Relaxed structures from a DFT study of a C dangling bond (backed by three C, a C on a Si site of the top layer) near the interface of SiO2 on the polar faces of 4H-SiC (model 4)

They can include metastable forms and reference structures, such as a clean host or a free molecule. Learned potentials proposed many of the starting structures, and made any amorphous part.

A reaction's end (C92H11NO62Si118), relaxed in HSE06:
284
Lattice="11.0972 0 0 -0.4268 11.089 0 -0.2095 -0.4619 25.8273" pbc="T T T"
C 8.881 4.139 0.643
C 10.225 9.22 0.569
C 1.644 0.405 0.725
C 9.736 1.136 0.719
C 6.703 1.934 0.669
C 0.757 3.342 0.717
C 7.175 9.978 0.655
C 3.765 2.586 0.834
C 5.917 4.727 0.802
C 2.942 5.547 0.785
C -0.043 6.293 0.772
C 8.047 7.044 0.796
C 5.067 7.748 0.833
C 2.187 8.578 0.773
C 4.18 10.679 0.758
Si 6.317 0.168 1.249
Si 8.919 10.469 1.248
Si 0.348 1.62 1.348
Si 8.443 2.387 1.284
Si 10.59 4.582 1.343
Si 1.68 6.804 1.313
Si 9.77 7.53 1.32
Si 0.809 9.759 1.326
Si 3.347 0.855 1.384
Si 2.475 3.829 1.358
Si 7.622 5.316 1.374
Si 4.643 6.016 1.365
Si 6.769 8.255 1.375
Si 5.444 3.068 1.512
Si 3.842 8.984 1.526
C 6.349 0.141 3.19
C 0.36 1.609 3.236
C 8.465 2.361 3.203
C 10.598 4.569 3.237
C 1.66 6.803 3.225
C 9.762 7.535 3.223
C 0.794 9.737 3.224
C 8.908 10.471 3.175
C 3.352 0.858 3.271
C 5.474 3.071 3.348
C 2.486 3.824 3.257
C 7.62 5.305 3.263
C 4.653 6.028 3.266
C 6.774 8.27 3.262
C 3.808 8.998 3.357
Si 9.744 1.115 3.831
Si -0.056 6.302 3.846
Si 10.18 9.251 3.847
Si 7.199 9.998 3.84
Si 1.639 0.374 3.866
Si 6.777 1.845 3.877
Si 3.756 2.585 3.907
Si 0.778 3.336 3.865
Si 8.899 4.072 3.866
Si 5.921 4.808 3.907
Si 2.929 5.553 3.862
Si 8.057 7.036 3.868
Si 5.084 7.753 3.911
Si 2.074 8.51 3.886
Si 4.228 10.739 3.891
C 9.744 1.113 5.733
C 2.925 5.552 5.75
C -0.064 6.293 5.739
C 10.176 9.253 5.739
C 7.194 9.995 5.741
C 1.64 0.375 5.754
C 6.774 1.846 5.768
C 3.77 2.587 5.781
C 0.78 3.33 5.75
C 8.899 4.065 5.755
C 5.92 4.808 5.782
C 8.049 7.029 5.757
C 5.07 7.763 5.784
C 2.066 8.512 5.766
C 4.219 10.734 5.773
Si 11.026 -0.112 6.374
Si 8.049 0.619 6.394
Si 5.065 1.361 6.405
Si 2.059 2.104 6.388
Si 10.174 2.832 6.386
Si 7.199 3.572 6.401
Si 4.204 4.316 6.384
Si 1.213 5.056 6.368
Si 9.327 5.792 6.375
Si 6.342 6.532 6.402
Si 3.352 7.275 6.386
Si 0.357 8.018 6.378
Si 8.469 8.759 6.374
Si 5.494 9.497 6.398
Si 2.502 10.239 6.386
C -0.07 -0.107 8.268
C 8.043 0.618 8.293
C 5.063 1.354 8.3
C 2.062 2.111 8.273
C 10.173 2.829 8.291
C 7.198 3.571 8.298
C 4.206 4.309 8.264
C 1.212 5.053 8.253
C 9.319 5.789 8.267
C 6.327 6.53 8.286
C 3.349 7.271 8.273
C 0.354 8.017 8.272
C 8.463 8.757 8.269
C 5.489 9.495 8.299
C 2.501 10.238 8.277
Si 1.645 0.389 8.882
Si 9.742 1.104 8.926
Si 6.768 1.849 8.929
Si 3.776 2.588 8.888
Si 0.781 3.342 8.904
Si 8.907 4.068 8.92
Si 5.906 4.799 8.9
Si 2.924 5.534 8.87
Si -0.067 6.278 8.872
Si 8.032 7.023 8.878
Si 5.05 7.77 8.909
Si 2.071 8.508 8.883
Si 10.169 9.261 8.881
Si 7.197 9.987 8.925
Si 4.203 10.719 8.93
C 2.925 5.517 10.737
C -0.063 6.276 10.745
C 8.024 7.02 10.747
C 1.648 0.4 10.754
C 9.732 1.099 10.833
C 6.764 1.849 10.827
C 3.777 2.579 10.76
C 0.777 3.347 10.802
C 8.909 4.073 10.825
C 5.897 4.79 10.784
C 5.043 7.77 10.804
C 2.069 8.502 10.762
C 10.172 9.264 10.759
C 7.195 9.987 10.828
C 4.198 10.711 10.84
Si 1.654 6.754 11.339
Si 9.749 7.519 11.308
Si 0.797 9.763 11.345
Si 3.35 0.885 11.429
Si 0.351 1.614 11.396
Si 5.455 3.064 11.431
Si 2.508 3.791 11.403
Si 7.599 5.295 11.399
Si 4.611 6.031 11.382
Si 6.762 8.258 11.415
Si 6.339 0.125 11.469
Si 8.467 2.355 11.47
Si 10.613 4.59 11.48
Si 3.747 8.981 11.471
Si 8.9 10.451 11.5
C 9.741 7.516 13.123
C 1.691 6.696 13.182
C 0.837 9.811 13.187
C 0.327 1.618 13.255
C 5.291 3.014 13.349
C 2.622 3.662 13.307
C 7.559 5.281 13.281
C 4.589 6.032 13.252
C 6.767 8.248 13.306
C 6.336 0.126 13.372
C 3.384 1.04 13.358
C 8.443 2.371 13.388
C 3.72 8.978 13.445
C 10.641 4.617 13.482
C 8.907 10.415 13.519
C 3.763 2.582 13.768
Si 8.091 7.02 13.801
Si 1.639 0.43 13.862
Si 0.841 3.288 13.947
Si 5.805 4.779 13.874
Si 2.923 5.458 13.861
Si -0.008 6.486 13.911
Si 5.076 7.71 13.912
Si 1.889 8.428 13.907
Si 10.339 9.108 13.916
Si 9.747 1.113 13.96
Si 6.715 1.869 13.99
Si 8.855 4.124 14.003
Si 7.127 9.94 14.045
Si 4.179 10.754 13.962
H 3.751 2.607 14.86
C 0.37 8.018 15.126
O 8.435 6.988 15.409
O 1.412 0.452 15.514
O 5.647 4.903 15.502
O 2.809 5.407 15.493
O 5.354 7.508 15.527
O 9.969 1.22 15.597
O 6.908 1.928 15.62
O 0.832 3.013 15.594
O 8.61 4.367 15.629
O 4.248 10.646 15.61
O 6.766 9.858 15.678
Si 0.361 1.547 16.154
H 0.364 8.066 16.207
Si 8.454 5.761 16.472
Si 5.599 6.209 16.481
Si 5.457 10.186 16.608
Si 2.897 5.468 17.103
Si 6.732 1.853 17.22
O 7.035 6.035 17.262
O 9.771 5.772 17.394
O 4.292 6.262 17.443
O 1.434 6.039 17.518
H 2.634 -0.01 17.557
O 6.226 0.362 17.551
H 4.039 0.79 17.598
H 2.639 1.616 17.574
O 5.524 2.855 17.58
O 0.427 1.477 17.747
O 4.851 9.199 17.761
O 3.235 4.092 17.893
N 3.093 0.799 17.958
O 8.022 2.027 18.187
Si -0.023 6.202 18.23
O -0.282 7.772 18.546
Si 4.539 3.499 18.689
O -0.541 10.365 19.113
Si 0.227 0.871 19.246
Si 4.716 9.502 19.375
O 3.896 2.421 19.648
O 5.506 4.412 19.627
O 0.01 5.25 19.556
Si 0.051 8.948 19.605
O 1.659 9.029 19.729
O 4.261 -0.322 19.808
Si 8.459 1.949 19.767
O 10.066 1.696 19.86
O 6.212 9.634 19.92
Si 3.263 0.972 20.019
O 1.599 0.978 20.087
O 2.201 6.467 20.216
O 4.077 8.235 20.165
O 7.943 3.37 20.378
O 7.78 0.751 20.634
Si 2.56 8.001 20.609
Si 1.045 5.46 20.767
Si 6.477 3.924 20.851
O -0.441 8.449 21.065
O 8.476 9.487 21.067
Si 7.104 10.303 21.06
O 1.763 4.16 21.404
O 5.811 2.663 21.585
O 3.585 1.144 21.689
O 8.556 6.845 21.696
Si 9.243 8.305 21.823
O 6.599 5.177 21.856
O 0.375 6.182 22.051
O 2.167 8.196 22.183
Si 4.538 2.178 22.444
O 6.501 10.029 22.543
Si 7.515 6.153 22.739
O 3.792 3.546 22.913
Si 2.436 4.365 22.884
Si 1.402 7.021 23.018
O 2.608 5.943 23.287
O 6.639 7.389 23.394
O 9.251 8.523 23.437
Si 6.232 8.952 23.726
O 5.19 1.591 23.838
O 8.266 5.216 23.876
O 7.644 2.593 24.049
O 4.633 9.039 23.974
O 0.956 1.428 24.129
O 10.12 3.281 24.101
O 1.489 3.911 24.088
O 0.008 10.053 24.093
O 2.976 -0.322 24.168
O 0.385 7.468 24.194
Si 10.424 8.671 24.544
Si 8.65 3.765 24.573
Si 1.476 0.018 24.695
Si 0.466 2.856 24.696
Si 6.245 2.308 24.831
Si 3.466 9.645 24.896
O 7.028 9.491 25.038
O 5.73 3.861 25.23
O 2.46 8.352 25.236
H 9.542 0.685 25.447
H 2.763 5.092 25.522
H -0.254 5.818 25.505
H 7.805 6.576 25.533
H 3.623 2.13 25.568
H 4.791 7.297 25.57

A reaction's end (C92H11NO62Si118), relaxed in HSE06:
284
Lattice="11.0972 0 0 -0.4268 11.089 0 -0.2095 -0.4619 25.8273" pbc="T T T"
C 10.217 9.221 0.56
C 1.646 0.401 0.721
C 9.739 1.132 0.723
C 6.713 1.928 0.693
C 0.763 3.338 0.718
C 8.886 4.132 0.653
C 7.176 9.97 0.669
C 3.771 2.583 0.837
C 5.924 4.724 0.813
C 2.946 5.542 0.786
C -0.041 6.29 0.768
C 8.047 7.039 0.798
C 5.07 7.745 0.833
C 2.186 8.572 0.767
C 4.182 10.673 0.753
Si 6.319 0.159 1.258
Si 0.351 1.616 1.35
Si 8.452 2.382 1.302
Si 10.595 4.579 1.347
Si 1.682 6.799 1.313
Si 9.771 7.528 1.316
Si 0.806 9.754 1.318
Si 8.919 10.466 1.256
Si 3.35 0.849 1.384
Si 2.48 3.825 1.362
Si 7.628 5.313 1.383
Si 4.647 6.013 1.369
Si 6.771 8.248 1.385
Si 5.446 3.066 1.524
Si 3.842 8.979 1.524
C 6.351 0.137 3.193
C 0.363 1.607 3.236
C 8.471 2.358 3.212
C 10.603 4.566 3.237
C 1.663 6.8 3.223
C 9.765 7.533 3.22
C 0.795 9.733 3.217
C 8.911 10.469 3.178
C 3.355 0.854 3.269
C 2.49 3.821 3.258
C 7.625 5.302 3.268
C 4.657 6.025 3.267
C 6.776 8.266 3.266
C 5.477 3.068 3.354
C 3.81 8.994 3.354
Si 9.749 1.112 3.836
Si -0.053 6.3 3.846
Si 10.183 9.248 3.847
Si 7.203 9.994 3.844
Si 1.641 0.37 3.865
Si 6.781 1.841 3.883
Si 3.759 2.581 3.909
Si 0.782 3.333 3.867
Si 8.904 4.07 3.872
Si 5.926 4.806 3.911
Si 2.932 5.55 3.863
Si 8.062 7.034 3.871
Si 5.086 7.75 3.913
Si 2.075 8.507 3.884
Si 4.23 10.735 3.893
C 1.643 0.372 5.75
C 9.749 1.111 5.734
C 0.783 3.328 5.749
C 2.928 5.55 5.747
C -0.06 6.291 5.736
C 10.18 9.251 5.737
C 7.198 9.993 5.74
C 6.778 1.844 5.769
C 3.773 2.585 5.779
C 8.904 4.063 5.757
C 5.924 4.806 5.781
C 8.053 7.028 5.756
C 5.073 7.761 5.782
C 2.069 8.509 5.761
C 4.222 10.732 5.771
Si 11.03 -0.114 6.373
Si 8.053 0.616 6.395
Si 5.068 1.359 6.405
Si 2.062 2.102 6.386
Si 10.179 2.83 6.389
Si 7.203 3.57 6.402
Si 4.208 4.315 6.383
Si 1.217 5.054 6.367
Si 9.331 5.79 6.377
Si 6.346 6.531 6.401
Si 3.355 7.273 6.384
Si 0.36 8.016 6.377
Si 8.473 8.758 6.375
Si 5.498 9.495 6.398
Si 2.506 10.237 6.383
C 1.216 5.052 8.249
C -0.067 -0.108 8.264
C 8.047 0.617 8.29
C 5.067 1.354 8.296
C 2.065 2.11 8.268
C 10.178 2.828 8.29
C 7.203 3.57 8.296
C 4.211 4.309 8.259
C 9.323 5.788 8.266
C 6.332 6.53 8.281
C 3.353 7.27 8.268
C 0.356 8.016 8.267
C 8.466 8.756 8.267
C 5.494 9.494 8.295
C 2.505 10.237 8.271
Si 1.647 0.388 8.876
Si 9.746 1.103 8.925
Si 6.772 1.848 8.928
Si 3.779 2.589 8.883
Si 0.787 3.342 8.904
Si 8.911 4.067 8.921
Si 5.911 4.8 8.896
Si 2.928 5.533 8.868
Si -0.063 6.277 8.871
Si 8.036 7.024 8.877
Si 5.055 7.769 8.906
Si 2.074 8.506 8.877
Si 10.172 9.26 8.879
Si 7.2 9.987 8.926
Si 4.208 10.718 8.926
C 1.65 0.4 10.742
C 2.93 5.516 10.733
C -0.06 6.276 10.741
C 8.028 7.022 10.744
C 9.735 1.098 10.829
C 6.77 1.849 10.822
C 3.781 2.582 10.751
C 0.784 3.349 10.799
C 8.915 4.072 10.822
C 5.903 4.793 10.776
C 5.049 7.77 10.797
C 2.072 8.5 10.75
C 10.174 9.264 10.754
C 7.198 9.99 10.827
C 4.204 10.71 10.83
Si 1.659 6.753 11.334
Si 9.753 7.52 11.305
Si 0.8 9.761 11.333
Si 3.354 0.884 11.41
Si 0.354 1.615 11.388
Si 5.462 3.067 11.418
Si 2.516 3.791 11.409
Si 7.605 5.296 11.395
Si 4.616 6.033 11.375
Si 6.766 8.261 11.415
Si 6.341 0.128 11.473
Si 8.472 2.354 11.472
Si 10.619 4.591 11.478
Si 3.749 8.979 11.46
Si 8.903 10.451 11.502
C 9.746 7.518 13.119
C 0.33 1.621 13.242
C 4.593 6.036 13.244
C 1.694 6.697 13.174
C 0.839 9.809 13.171
C 3.389 1.032 13.319
C 5.308 3.019 13.322
C 2.633 3.662 13.315
C 7.566 5.285 13.276
C 6.771 8.253 13.306
C 6.336 0.131 13.377
C 8.449 2.369 13.388
C 3.722 8.974 13.417
C 10.646 4.618 13.477
C 8.91 10.416 13.522
Si 1.643 0.429 13.83
C 3.808 2.544 13.795
Si 8.097 7.025 13.798
Si 0.849 3.289 13.938
Si 5.813 4.787 13.855
Si 2.927 5.461 13.857
Si -0.003 6.488 13.906
Si 5.077 7.716 13.903
Si 1.896 8.431 13.893
Si 10.345 9.111 13.911
Si 9.755 1.115 13.964
Si 6.717 1.872 14.008
Si 8.862 4.122 13.997
Si 4.175 10.749 13.954
Si 7.125 9.945 14.057
C 0.379 8.022 15.117
N 3.956 2.421 15.209
O 8.441 6.99 15.408
O 1.427 0.449 15.477
O 5.652 4.912 15.49
O 2.812 5.445 15.494
O 5.357 7.511 15.52
O 9.996 1.215 15.599
O 6.971 1.949 15.63
O 0.835 3.015 15.585
H 4.311 3.257 15.646
O 8.619 4.37 15.622
O 4.216 10.541 15.579
H 3.122 2.115 15.683
O 6.756 9.872 15.688
Si 0.397 1.539 16.144
H 0.384 8.079 16.199
Si 8.462 5.761 16.466
Si 5.608 6.219 16.475
Si 5.421 10.194 16.6
Si 2.901 5.499 17.103
H 2.961 0.428 17.152
Si 6.728 1.848 17.219
O 7.042 6.034 17.258
O 9.778 5.76 17.393
O 4.307 6.272 17.445
O 6.168 0.382 17.526
H 3.329 0.946 17.527
O 1.445 6.083 17.527
O 5.598 2.926 17.618
O 0.49 1.46 17.73
O 4.85 9.203 17.774
O 3.229 4.111 17.881
O 8.023 1.956 18.205
Si -0.023 6.212 18.227
O -0.331 7.771 18.56
Si 4.501 3.459 18.667
O 10.521 10.383 19.134
Si 0.236 0.88 19.211
Si 4.604 9.603 19.338
O 3.803 2.282 19.476
O 0.045 5.251 19.548
O 3.995 -0.274 19.605
Si 0.002 8.954 19.609
O 5.382 4.356 19.705
O 1.603 9.008 19.742
O 10.109 1.758 19.826
Si 8.489 1.952 19.769
O 6.02 9.929 19.98
O 1.609 0.968 20.067
Si 3.223 0.996 20.215
O 2.246 6.471 20.231
O 4.043 8.34 20.192
O 7.908 3.371 20.346
Si 2.538 8.021 20.617
O 7.924 0.767 20.735
Si 1.079 5.464 20.758
Si 6.45 3.904 20.852
O 8.305 9.321 20.965
O -0.5 8.486 21.076
Si 7.077 10.34 21.088
O 1.805 4.169 21.41
O 5.809 2.621 21.591
O 8.583 6.778 21.731
O 3.602 1.172 21.789
Si 9.181 8.277 21.806
O 6.581 5.148 21.869
O 0.388 6.186 22.03
O 2.144 8.216 22.192
Si 4.575 2.22 22.528
O 6.535 10.059 22.593
Si 7.504 6.122 22.753
O 3.819 3.587 22.946
Si 2.446 4.393 22.901
Si 1.382 7.037 23.018
O 2.596 5.969 23.308
O 6.638 7.382 23.38
O 9.209 8.574 23.41
Si 6.241 8.946 23.737
O 5.203 1.593 23.89
O 8.246 5.193 23.897
O 4.637 9.037 23.967
O 0.976 1.433 24.125
O 7.661 2.568 24.063
O 10.129 3.282 24.104
O 1.497 3.91 24.087
O -0.007 10.066 24.087
O 2.973 -0.334 24.161
O 0.339 7.479 24.173
Si 10.387 8.689 24.524
Si 8.659 3.751 24.588
Si 1.475 0.014 24.695
Si 0.476 2.855 24.699
Si 6.278 2.301 24.873
Si 3.466 9.634 24.893
O 7.031 9.464 25.056
O 5.757 3.856 25.241
O 2.451 8.345 25.225
H 9.538 0.684 25.452
H 2.769 5.09 25.524
H -0.252 5.816 25.502
H 7.799 6.569 25.536
H 3.631 2.13 25.573
H 4.798 7.291 25.569
